First-principles data

crystal & space group & case & functional & remark & result \\
\hline
hydroxylated (101) face of α-cristobalite (SiO2) bearing 4.9 Q³ silanols per nm² & - & etch step (*O)3Si(NH2) + HF(g) + H2O(g) → (*O)3SiF + H2O(g) + NH3(g) (HF replacing NH2, with H2O as the proton's relay), 1.63 nm² surface cell & r2SCAN+rVV10 & this method missed its lab check on barriers & forward barrier from the adsorbed state 0.46 eV; TS energy relative to isolated reactants -0.90 eV; activation energy of the reverse reaction starting from the adsorbed products 1.02 eV; overall energy barrier (largest increase from any state to a subsequent one, including desorption) 1.30 eV \\
CH3* on Mo(321) & - & surface cell area 1.11 nm² & r2SCAN+rVV10//rev-vdW-DF2 & - & mean energy of adsorption per adsorbed species at 10.8 nm⁻² (more negative = stronger binding, zero = unbound) -2.13 eV \\
amorphous Al2O3 with 7.2 OH per nm² & - & surface Al atom (bonded to 6 O; 2.0 Å below the adsorbate-free surface's top heavy atom) beside reacted HCl (split into Cl (on Al) and H (on O)), coverage 0.90 per nm² & r2SCAN ΔSCF on r2SCAN+rVV10 geometries & its lab check passed, but had no case like this; one small patch, and a learned potential made the glass; the surface is metastable, as it has a lower form; its calibration, in a metal, may not carry over; other products may be lower & Al 2p3/2 binding energy (referenced to the vacuum level of the adsorbate-free surface, calibrated to one measured line) 80.02 eV \\
adlayer of dmap on Ni-terminated δ-Ni2Si(100) (axes b < a < c) & - & 1.05 nm² cell, dmap: 1-dimethylamino-2-propoxide & r2SCAN+rVV10//rev-vdW-DF2 & not checked against measurements & adlayer energy of formation normalised per adsorbate, 1.0 adsorbates per nm², reference gases CH4, H2O, NH3 and H2 2.81 eV; adlayer energy of formation normalised per adsorbate, 1.9 adsorbates per nm², reference gases CH4, H2O, NH3 and H2 3.11 eV; adlayer energy of formation normalised per adsorbate, 2.9 adsorbates per nm², reference gases CH4, H2O, NH3 and H2 3.43 eV; adlayer energy of formation normalised per adsorbate, 3.8 adsorbates per nm², reference gases CH4, H2O, NH3 and H2 4.02 eV \\
a-In–Ga–Zn–O with cation ratio In:Ga:Zn = 5:1:6 & - & O atom (neighbours Zn at 2.05 Å (which has 4 O), In at 2.08 Å (5 O), In at 2.17 Å (6 O), In at 2.18 Å (6 O)), pristine structure from quench run 1 & r2SCAN ΔSCF & not checked against measurements; a learned potential made the glass & O 1s chemical shift in binding energy, referenced to the average of all O sites in the defect-free film 0.00 eV \\
pristine p(2×2)-reconstructed Si(100) with buckled dimers & - & O atom (bonded to C; 4.1 Å above the adsorbate-free surface's top heavy atom) of intact adsorbed Mo(CO)6, areal coverage of 0.85 per square nanometer & r2SCAN+rVV10 & at best metastable, as a reacted form is lower & r(O-C) 1.14 angstrom \\
bixbyite indium sesquioxide & - & Al_In-C_O, q = +4, point group C1 & HSE06 at r2SCAN's lattice & further local modes may be missing & mean separation of the defect's carbon atom from 2 neighbouring oxygen atoms 1.273 angstrom; mean separation of the defect's aluminum atom from 3 neighbouring oxygen atoms 1.768 angstrom \\
the gas-phase dissociative electron attachment e⁻ + YS → Y + S⁻ & - & - & PBE0-D3(BJ)//ωB97X-D3(BJ) & not checked against measurements; an atom's spin-orbit lowering may be too small & thermodynamic energy threshold E_thr at 0 K 3.41 eV \\
V_O + S near the interface of a-Al2O3 on a-InGa3Zn2O8 & - & d_int = 0.3 Å (in a-InGa3Zn2O8, from interface #1) & HISS & one site in one model; a metastable level in HSE06; includes a wider rearrangement of the stack; the same calculation in HSE06 missed its lab check & E(+1/0) − EV, with EV of amorphous InGa3Zn2O8 1.54 eV \\
zinc-blende GeSi & F-43m & Pt_Si center, modeled as ordered, uncharged defect & r2SCAN + T-matrix and Boltzmann transport & this method missed its lab check; may not be converged in the phonon mesh; rough, as its electronic state depends on the k-points; the real, disordered material conducts heat much less well; rough, as an atom is too loosely held to be harmonic & threshold defect concentration (10% decrease in lattice thermal conductivity κ_lat, 300 K) 3.7e+17 per cm³; threshold defect concentration (50% decrease in lattice thermal conductivity κ_lat, 300 K) 7.6e+18 per cm³ \\
gaseous Ru(MeCp) & - & name: (methylcyclopentadienyl)ruthenium & PBE0-D3(BJ)//ωB97X-D3(BJ) & - & ΔE_elec (quartet − doublet) 0.32 eV \\
pristine rhodium (111) substrate & - & C atom (in C5H5; bonded to H and 2 C, and to Rh of the surface; one of 5 alike) of the adsorbed product of the step RuCp2 → Ru(C5H5)* + C5H5*, areal coverage of 1.01 per square nanometer & RPBE ΔSCF on r2SCAN+rVV10 geometries & not checked against measurements; the product may have lower forms & ΔBE(C 1s) vs. C bonded to H, 2 C and Ru in RuCp2(g) after adding Φ of the adsorbate-free surface -0.82 eV \\